rhombohedral Na1 Rh1 Se2 (R3m) by HSE06 → me* 0.28 m0
trigonal Cs1 Ge1 I1 O6 (P312) by PBEsol+D3(BJ) → me* 0.61 m0
monoclinic Pb3 Sn1 Te4 (C2/m) by PBEsol (remark: doubtful) → me* 0.12 m0
monoclinic Ba1 Cd1 Sb2 Sr1 (Cm) by r2SCAN → me* 0.17 m0
BSeF (P3m1) by r2SCAN+rVV10 (remark: doubtful) → me* 0.38 m0
tetragonal Cd2 Ga1 Na1 S4 (I-42m) by r2SCAN+D3(BJ) → me* 0.21 m0
tetragonal Ba1 Ra1 Te6 (P-4) by PBEsol+SOC → me* 0.21 m0
rhombohedral Cs1 K1 Li1 Sb1 (R3m) by SCAN+rVV10 → me* 0.18 m0
orthorhombic Ba3 O8 Sr1 (Imm2) by r2SCAN → me* 0.95 m0
KLi5H4At2 (C222) by HSE06 (remark: doubtful) → me* 0.68 m0
tetragonal O8 Sc1 Si2 Ta1 (I-4m2) by PBEsol → me* 1.66 m0
trigonal Br6 In1 Rb1 Sn1 (P312) by HSE06 → me* 0.87 m0
cubic H6 Li1 Mg1 Rh1 (F-43m) by r2SCAN → me* 0.49 m0
trigonal Sc4 Sn1 Te7 (P-3m1) by r2SCAN+rVV10 → me* 0.73 m0
Au2AlGaS4 (I-4) by PBEsol → me* 0.08 m0
Ge4MgSSe4 (R3m) by r2SCAN → me* 0.31 m0
orthorhombic Al1 As3 Ga3 Sb1 (Amm2) by SCAN+rVV10 → me* 0.06 m0
monoclinic Br7 Cl1 Sr4 (Pm) by PBEsol → me* 0.33 m0
MnPSe (Pmn21) by PBEsol (remark: doubtful: the gap is so narrow that the bands may be inverted) → me* 0.72 m0
monoclinic As3 Li4 P1 Zn4 (Cm) by r2SCAN → me* 0.16 m0
rhombohedral Bi1 Nb1 O6 Sr2 (R-3) by LDA → me* 0.49 m0
tetragonal Ca1 Na1 P1 (P4/nmm) by PBEsol → me* 0.24 m0
rhombohedral Au1 K3 S1 Se1 (R3c) by r2SCAN+D3(BJ)-ATM → me* 0.47 m0
monoclinic At1 Br3 Cl3 Fr3 I2 (Cm) by r2SCAN → me* 0.86 m0
Cu2ZnCl4 (I-42m) by HSE06 → me* 0.37 m0
trigonal Cs1 Na1 P2 Zn2 (P-3m1) by r2SCAN → me* 0.44 m0
Sc2CaSnO6 (R3) by r2SCAN → me* 0.59 m0
Cs2GeCl5I (I4mm) by r2SCAN → me* 0.55 m0
monoclinic I3 Mg1 Tl1 (P21/m) by rVV10 → me* 0.45 m0
monoclinic Ba2 O7 V2 (C2/m) by r2SCAN+D3(BJ) (remark: doubtful) → me* 2.54 m0
Pb3Zn2S5 (C2/m) by PBEsol → me* 0.18 m0
orthorhombic Hg1 Mg2 Se4 Zn1 (Pmm2) by LDA → me* 0.11 m0